Computed values

- second transition state in the aqueous cleavage of the Si-N bond of Si(NH2)3-NHSiH3 (a cluster model of silicon nitride) by HF with H3PO4, 3 further explicit waters, etchant at 1 mol/L, its parts already together, associative path; at this point: H transfer: B3LYP-D4/C-PCM internuclear distance of the scissile Si–N bond to the leaving group 1.708 angstrom, abs(ν_imag) 930 1/cm
- second transition state in the aqueous cleavage of the Si-N bond of SiH3-NHSiH3 (a cluster model of hydrogen-rich nitride or polysilazane) by OH⁻, 3 further explicit waters, etchant at 1 mol/L, associative path; at this point: Si-N breaks and H transfer: B3LYP-D4/C-PCM internuclear distance of the scissile Si–N bond to the leaving group 2.028 angstrom, abs(ν_imag) 1029 1/cm
- first intermediate formed when H2PO4⁻ cleaves the Si-N bond of Si(NHSiH3)2F-NHSiH3 (a silicon nitride model cluster) in water, 3 further explicit waters, etchant at 1 mol/L, associative path; at this point: adduct: B3LYP-D4/C-PCM internuclear distance of the scissile Si–N bond to the leaving group 1.757 angstrom, new-bond length d(Si–O) 1.856 angstrom, angle subtended at the central atom by the added group and the leaving group 90 °
- intermediate in the aqueous cleavage of the Si-N bond of Si(NHSiH3)3-NH2 (a cluster model of silicon nitride) by F⁻ with NH4⁺, 3 further explicit waters, etchant at 1 mol/L, its parts already together, associative path; at this point: adduct: B3LYP-D4/C-PCM internuclear distance of the scissile Si–N bond to the leaving group 1.975 angstrom, new-bond length d(Si–F) 1.755 angstrom, angle subtended at the central atom by the added group and the leaving group 180 °
- fourth intermediate in the aqueous cleavage of the Si-N bond of Si(NH2)F2-N(SiH3)2 (a cluster model of silicon nitride) by water, 3 further explicit waters, in pure water, associative path; at this point: adduct: B3LYP-D4/C-PCM internuclear distance of the scissile Si–N bond to the leaving group 2.002 angstrom
- the fourth intermediate in the aqueous cleavage of the Si-N bond of Si(NH2)2F-NHSiH3 (a cluster model of silicon nitride) by water (helped by NH3), 3 further explicit waters, etchant at 1 mol/L, associative path; at this point: adduct: B3LYP-D4/C-PCM internuclear distance of the scissile Si–N bond to the leaving group 1.973 angstrom, new-bond length d(Si–O) 1.605 angstrom, angle subtended at the central atom by the added group and the leaving group 94 °
- the second intermediate in the aqueous cleavage of the Si-N bond of Si(NH2)2(OH)-NHSiH3 (a cluster model of silicon nitride) by water (helped by NH3), 3 further explicit waters, etchant at 1 mol/L, associative path; at this point: adduct: B3LYP-D4/C-PCM internuclear distance of the scissile Si–N bond to the leaving group 1.743 angstrom
- the second transition state in the aqueous cleavage of the Si-N bond of Si(NH2)3-NH2 (a cluster model of silicon nitride) by HF with H3PO4, 3 further explicit waters, etchant at 1 mol/L, its parts already together, associative path; at this point: H transfer: B3LYP-D4/C-PCM internuclear distance of the scissile Si–N bond to the leaving group 1.972 angstrom, abs(ν_imag) 981 1/cm
- third intermediate in the aqueous cleavage of the Si-N bond of Si(NH2)2F-NH2 (a cluster model of silicon nitride) by acid hydrolysis with H3O⁺, 3 further explicit waters, etchant at 1 mol/L, associative path; at this point: adduct: B3LYP-D4/C-PCM internuclear distance of the scissile Si–N bond to the leaving group 1.993 angstrom, new-bond length d(Si–O) 1.712 angstrom, angle subtended at the central atom by the added group and the leaving group 85 °
- second transition state in the aqueous cleavage of the Si-N bond of Si(NHSiH3)2F-NHSiH3 (a cluster model of silicon nitride) by water (helped by F⁻), 3 further explicit waters, etchant at 1 mol/L, associative path; at this point: 2 H transfers: B3LYP-D4/C-PCM internuclear distance of the scissile Si–N bond to the leaving group 1.818 angstrom, abs(ν_imag) 1004 1/cm
- gas-phase reaction Si(CH3)3(N(CH3)2) + Si(OH)(OSiH3)3 → Si(CH3)3(OSi(OSiH3)3) + HN(CH3)2, second reactant: a molecular model of a lone silanol; surface modeled: silica: ωB97X-D3(BJ) bond length r(Si–N) (reactant 1, reacting bond) 1.74 angstrom, Mayer bond order of the reacting Si-N bond in the first reactant 1.07, Si Hirshfeld charge (first reactant) 0.41 e, r(H-O) for the reacting bond of reactant 2 0.96 angstrom, MBO(H–O) for the reacting bond in the second reactant 0.93
- the fifth transition state in the aqueous cleavage of the Si-N bond of Si(NH2)2(OH)-NHSiH3 (a cluster model of silicon nitride) by HF with acetic acid, 3 further explicit waters, etchant at 1 mol/L, its parts already together, associative path; at this point: Si-N breaks: B3LYP-D4/C-PCM internuclear distance of the scissile Si–N bond to the leaving group 2.833 angstrom, abs(ν_imag) 93 1/cm
- the second transition state in the aqueous cleavage of the Si-N bond of SiF3-NHSiH3 (a cluster model of silicon nitride) by HF with HCl, 3 further explicit waters, etchant at 1 mol/L, its parts already together, associative path; at this point: H transfer: B3LYP-D4/C-PCM internuclear distance of the scissile Si–N bond to the leaving group 1.781 angstrom, abs(ν_imag) 904 1/cm
- second transition state in the aqueous cleavage of the Si-N bond of Si(NHSiH3)2F-NHSiH3 (a cluster model of silicon nitride) by H3PO4 with H3O⁺, 3 further explicit waters, etchant at 1 mol/L, its parts already together, associative path; at this point: Si-N breaks: B3LYP-D4/C-PCM internuclear distance of the scissile Si–N bond to the leaving group 3.315 angstrom, abs(ν_imag) 47 1/cm
- third transition state in the aqueous cleavage of the Si-N bond of SiF3-N(SiH3)2 (a cluster model of silicon nitride) by water (helped by NH4⁺), 3 further explicit waters, etchant at 1 mol/L, associative path; at this point: H transfer: B3LYP-D4/C-PCM internuclear distance of the scissile Si–N bond to the leaving group 1.817 angstrom, abs(ν_imag) 1064 1/cm
- second reaction intermediate for cleavage of the Si–N bond in SiF3-N(SiH3)2 (silicon nitride cluster model) by H2F3⁻ in aqueous solution, 3 further explicit waters, etchant at 1 mol/L, associative path; at this point: adduct: B3LYP-D4/C-PCM internuclear distance of the scissile Si–N bond to the leaving group 1.825 angstrom